r2SCAN meta-GGA gives orthorhombic Ba3Ga2N4 (Pnna, No. 52) a mean Bader charge on barium atoms of 1.38 e, a mean Bader charge on gallium atoms of 1.43 e and a mean Bader charge on nitrogen atoms of -1.75 e.
r2SCAN+U gives Cu3Fe2(SeO3)6 (P21/c) a mean Bader charge on copper atoms of 1.30 e, a mean Bader charge on iron atoms of 1.99 e, a mean Bader charge on selenium atoms of 2.10 e and a mean Bader charge on oxygen atoms of -1.14 e.
r2SCAN+rVV10 predicts that triclinic ScPSe3S (P-1, No. 2) has a mean Bader charge on scandium atoms of 1.81 e, a mean Bader charge on phosphorus atoms of 0.76 e, a mean Bader charge on selenium atoms of -0.56 e and a mean Bader charge on sulfur atoms of -0.88 e.
r2SCAN+rVV10 gives monoclinic KNbOBr2Cl2 (C2, No. 5) a mean Bader charge on potassium atoms of 0.86 e, a mean Bader charge on niobium atoms of 2.51 e, a mean Bader charge on oxygen atoms of -1.05 e, a mean Bader charge on bromine atoms of -0.55 e and a mean Bader charge on chlorine atoms of -0.61 e.
r2SCAN meta-GGA gives tetragonal Y2NiIrB2N2 (P-4m2, No. 115) a mean Bader charge on yttrium atoms of 1.94 e, a mean Bader charge on nickel atoms of -0.07 e, a mean Bader charge on iridium atoms of -0.96 e, a mean Bader charge on boron atoms of 0.70 e and a mean Bader charge on nitrogen atoms of -2.12 e.
r2SCAN meta-GGA gives monoclinic LaAu9Zn3 (C2/m, No. 12) a mean Bader charge on lanthanum atoms of 1.78 e, a mean Bader charge on gold atoms of -0.39 e and a mean Bader charge on zinc atoms of 0.57 e.
r2SCAN meta-GGA gives monoclinic BaGa2Ge2O8 (C2/c, No. 15) a mean Bader charge on barium atoms of 1.70 e, a mean Bader charge on gallium atoms of 1.98 e, a mean Bader charge on germanium atoms of 2.49 e and a mean Bader charge on oxygen atoms of -1.33 e.
r2SCAN+U+rVV10 gives triclinic Na2CuMnBr6 (P1, No. 1) a mean Bader charge on sodium atoms of 0.87 e, a mean Bader charge on copper atoms of 0.84 e, a mean Bader charge on manganese atoms of 1.35 e and a mean Bader charge on bromine atoms of -0.66 e.
r2SCAN+rVV10 predicts that triclinic C10H12N6O4S2 (P-1, No. 2) has a mean Bader charge on carbon atoms of 0.53 e, a mean Bader charge on hydrogen atoms of 0.26 e, a mean Bader charge on oxygen atoms of -1.32 e, a mean Bader charge on nitrogen atoms of -1.17 e and a mean Bader charge on sulfur atoms of 1.90 e.
r2SCAN meta-GGA predicts that cubic ordered AcGa0.5Al0.5O3 (Fm-3m, No. 225) has a mean Bader charge on gallium atoms of 2.00 e, a mean Bader charge on aluminum atoms of 2.59 e, a mean Bader charge on actinium atoms of 2.28 e and a mean Bader charge on oxygen atoms of -1.52 e.
r2SCAN meta-GGA predicts that orthorhombic La5Pd2Ge2 (Cmce, No. 64) has a mean Bader charge on lanthanum atoms of 1.31 e, a mean Bader charge on palladium atoms of -1.64 e and a mean Bader charge on germanium atoms of -1.63 e.
r2SCAN meta-GGA predicts that trigonal Y2PdAl6 (P-3m1, No. 164) has a mean Bader charge on yttrium atoms of 1.50 e, a mean Bader charge on palladium atoms of -2.59 e and a mean Bader charge on aluminum atoms of -0.07 e.